Simulation summary

With PET-OMat-S+D3(BJ) (machine-learned potential), we obtain for Pd substituting for Si in SiS2 in P21/c (1 in 12) a substitutional energy of 3.29 eV.

Calculations on Pt substituting for Au (site 3 of 4) in PdAu9Ag2 in P4/mmm (1 in 36) with HSE06 (remark: doubtful: it includes the strain energy of another functional's geometry) yield a substitutional energy of 0.04 eV.

Calculations on Sb substituting for Te (4-fold site) in Tl2Te3 in C2/m (1 in 18) with optB88-vdW (remark: doubtful: it includes the strain energy of another functional's geometry) yield a substitutional energy of -0.03 eV.

With PBEsol, we obtain for a Zr atom occupying a Hf lattice site (site 3 of 3) in Hf5TiC6 in P4/mmm, tetragonal (1 in 20) a substitutional energy of 0.20 eV.